Compound  Symmetry  System  Functional  Remark  Result
orthorhombic PbZn2SiN4  Pmn2_1, No. 31  -  HSE06  -  HSE06 BTE lattice thermal conductivity κL in the best-conducting direction at room temperature 32.60 W/(m K)
langasite-type STGS  -  -  r2SCAN  -  net spin moment 0.0 μB/atom
tetragonal Ag2BeSiTe4  I-42m, No. 121  -  strained cells' stresses (r²SCAN)  -  AMSET input longitudinal modulus 74 GPa
Hf2N2Se  P-3m1  -  r2SCAN  -  κL along the highest-κ direction at room temperature (r2SCAN, BTE) 18.90 W/(m K)
tetragonal Ta3Te2(001) surface  I4/mmm, No. 139  -  r²SCAN+rVV10  -  surface energy 0.2 J/m2
tetragonal SrGa3Ge(112) surface  I4mm, No. 107  -  r2SCAN  -  surface energy 0.6 J/m2
orthorhombic CsErZnTe3  Cmcm, No. 63  -  r²SCAN+rVV10  -  shear modulus 15 GPa; elastic modulus (E) 38 GPa
ZnTe  F-43m  -  r²SCAN+rVV10  -  min ω_opt(Γ) 181 1/cm; maximum zone-center phonon frequency with LO-TO splitting 208 1/cm
Ac5GeTe4  I4/m  -  r²SCAN+rVV10, from the optical spectrum  -  intraband plasma energy ħω_p 4.01 eV
tetragonal K3Ta2O7  I4/mmm, No. 139  -  G0W0@r²SCAN  -  quasiparticle band narrowing at the Fermi energy (G₀W₀ on top of r²SCAN) -6 %; r2SCAN+G0W0 occupied QP bandwidth 6.05 eV; quasiparticle renormalization factor Z at EF from G₀W₀ on top of r²SCAN 0.451
monoclinic Tb2Mo2C3  C2/m, No. 12  -  r²SCAN, with independent particles  -  film extinction coefficient at 193 nm 2.01; refractive index n of the film at 193 nm 1.68; layer thickness d (OD = 3, λ = 193 nm) 53 nm
tetragonal Ca2PrZn(100) surface  I4/mmm, No. 139  -  r²SCAN+rVV10  -  work function 3.0 eV
monoclinic ScMo2O6  P2_1, No. 4  -  r²SCAN+U  -  site magnetic moment (max.) 1.05 μ_B; magnetization 0.00 T
rhombohedral TiNb3O6  R-3, No. 148  -  HSE06  -  theoretical smallest direct band-gap energy Eg,dir 1.53 eV
tetragonal La2GeTe4(100) surface  I-42d, No. 122  -  r²SCAN+rVV10  perhaps lowered by a distortion  surface energy 0.4 J/m2
monoclinic GaAl2N3  Cm, No. 8  -  r²SCAN+rVV10  -  volume 11 Å³ per atom
orthorhombic Sc6Fe2Tl  Immm, No. 71  -  r2SCAN  -  shear modulus 38 GPa; elastic modulus (E) 95 GPa
Er3Pt  Pnma  (110) surface  r2SCAN  -  work function 3.4 eV
hexagonal GdRu3B2(11-20) surface  P6/mmm, No. 191  -  r2SCAN  -  work function 3.9 eV
monoclinic HgIn4Te2Se  P2/m, No. 10  -  HSEsol  -  ΔEf -0.3 eV per atom
monoclinic Sr2MgGe2N2  P2_1/m, No. 11  -  r2SCAN  -  volumetric mass density 4.39 g/cm³; energy relative to competing phases 187 meV/atom; cohesive energy Ec 3.85 eV per atom; Fermi-level density of states 0.13 per eV per atom
hexagonal Na6MgO4  P6_3mc, No. 186  -  r²SCAN+rVV10  -  bulk elastic modulus 60 GPa
tetragonal Y5Te4I  I4/m, No. 87  -  r²SCAN+rVV10  -  bulk elastic modulus 59 GPa
orthorhombic In2HfO5  Pnma, No. 62  -  r2SCAN  -  net spin moment 0.0 μB/atom